Formula & Symmetry & Case & Functional & Remark & Result \\
\hline
trigonal Ba$_{3}$Hf$_{2}$MnO$_{9}$ & P-3m1 & neutral lithium interstitial, 30-site supercell & r2SCAN+rVV10 & - & net spin magnetic moment per cell 7 μB; maximum site-projected spin moment 3.397 μB \\
trigonal I$_{6}$NbV & P-31m & neutral vanadium on the iodine site, 24-site supercell & r2SCAN+D3(BJ)-ATM & doubtful: the cell isn't fully relaxed & net spin magnetic moment per cell 10 μB; maximum site-projected spin moment 2.638 μB \\
tetragonal BrClSr & P4/nmm & neutral bromine self-interstitial, 24-site supercell & r2SCAN+rVV10 & - & net spin magnetic moment per cell 1 μB; maximum site-projected spin moment 0.302 μB \\
In4As3Sb & P-4m2 & Sn substituting for As (site 2 of 2), 1 in 12 & r2SCAN+D3(BJ) & doubtful & net spin magnetic moment per cell 0.455 μB; maximum site-projected spin moment 0.082 μB \\
monoclinic MgO$_{8}$Zn$_{7}$ & Cm & neutral vacant zinc site (site 3 of 7), 32-site supercell & PBEsol+D3 & - & net spin magnetic moment per cell 1.938 μB; maximum site-projected spin moment 0.390 μB \\
tetragonal NiPd$_{6}$Ti & P4/mmm & neutral vacant nickel site, 32-site supercell & DFT-r2SCAN & doubtful: the cells may be in different spin or electronic states, so their differences needn't come from the stated change & net spin magnetic moment per cell 4.93 μB \\
orthorhombic AsCsNa$_{2}$ & Pmmn & cadmium at the sodium position, substitution level 1/16 & SCAN+rVV10 & doubtful: the moment doesn't fit the electron count, so bands are partly filled on this k-mesh & net spin magnetic moment per cell 0.750 μB; maximum site-projected spin moment 0.072 μB \\
monoclinic Al$_{4}$O$_{7}$Sr & C2/c & hafnium at the aluminum position (site 2 of 2), substitution level 1/8 & DFT-r2SCAN & - & net spin magnetic moment per cell 1 μB; maximum site-projected spin moment 0.112 μB \\
SnBr2 & Pnma & neutral Br vacancy (2-fold site), 24-atom cell & rev-vdW-DF2 & - & net spin magnetic moment per cell 0.999 μB; maximum site-projected spin moment 0.164 μB \\
hexagonal GaIn$_{3}$Se$_{4}$ & P-6m2 & phosphorus at the selenium position (site 1 of 4), substitution level 1/24 & HSE06+D3(BJ) & doubtful & net spin magnetic moment per cell 1 μB \\
rhombohedral CCrN$_{3}$Ti$_{3}$ & R3m & tin at the titanium position (site 1 of 3), with 8.33% tin & HSEsol & - & net spin magnetic moment per cell 9.017 μB; maximum site-projected spin moment 2.423 μB \\
fergusonite LuO$_{4}$Ta & C2/c & phosphorus at the oxygen position (3-fold site), substitution level 1/16 & DFT-PBEsol & - & net spin magnetic moment per cell 1 μB; maximum site-projected spin moment 0.399 μB \\
trigonal Pt$_{2}$S$_{8}$SnTi & P3m1 & neutral vacant platinum site (site 1 of 2), 36-site supercell & DFT-HSE06 & doubtful & net spin magnetic moment per cell 1.997 μB \\
FeAg3F7 & Cmmm & neutral F vacancy (4-fold site), 33-atom cell & rMS-RPBEl & not the ground state & net spin magnetic moment per cell 13 μB; maximum site-projected spin moment 4.223 μB \\
orthorhombic B$_{4}$N$_{3}$P & Amm2 & neutral vacant boron site (next to 2 N), 64-site supercell & DFT-r2SCAN & doubtful & net spin magnetic moment per cell 0.332 μB; maximum site-projected spin moment 0.020 μB \\
triclinic F$_{5}$Li$_{3}$OV & P1 & chromium at the vanadium position, substitution level 1/4 & r2SCAN+rVV10 & - & net spin magnetic moment per cell 5 μB; maximum site-projected spin moment 1.726 μB \\
monoclinic ZrO2 & P21/c & Zn substituting for Zr, 1 in 8 & DFT-PBEsol & - & net spin magnetic moment per cell 2 μB; maximum site-projected spin moment 0.430 μB \\
monoclinic Al$_{2}$CaO$_{4}$ & P2$_{1}$/m & scandium at the calcium position, substitution level 1/4 & DFT-PBEsol & - & net spin magnetic moment per cell 1 μB; maximum site-projected spin moment 0.493 μB \\
orthorhombic Ga$_{4}$N$_{3}$P & Pmn2$_{1}$ & neutral vacant nitrogen site (site 2 of 2), 32-site supercell & r2SCAN+rVV10 & doubtful: the moment doesn't fit the electron count, so bands are partly filled on this k-mesh & net spin magnetic moment per cell 0.500 μB; maximum site-projected spin moment 0.034 μB \\
trigonal O$_{2}$SrZn & P3$_{1}$21 & nitrogen at the oxygen position, substitution level 1/18 & DFT-r2SCAN & - & net spin magnetic moment per cell 1 μB; maximum site-projected spin moment 0.649 μB \\
rhombohedral Cl$_{6}$In$_{2}$KLa & R3 & selenium at the chlorine position (site 2 of 2), substitution level 1/18 & DFT-PBEsol & - & net spin magnetic moment per cell 1 μB; maximum site-projected spin moment 0.247 μB \\
hexagonal diamond Si & P63/mmc & Co substituting for Si, 1 in 36 & TASK & doubtful & net spin magnetic moment per cell 1 μB; maximum site-projected spin moment 0.997 μB \\
CaPd3Ti4O12 & Im-3 & V substituting for Ti, 1 in 8 & DFT-r2SCAN & - & net spin magnetic moment per cell 1 μB; maximum site-projected spin moment 0.954 μB \\
rhombohedral O$_{3}$ScY & R3 & neutral vacant scandium site (site 2 of 2), 30-site supercell & r2SCAN+D3(BJ)-ATM & - & net spin magnetic moment per cell 3 μB; maximum site-projected spin moment 0.761 μB \\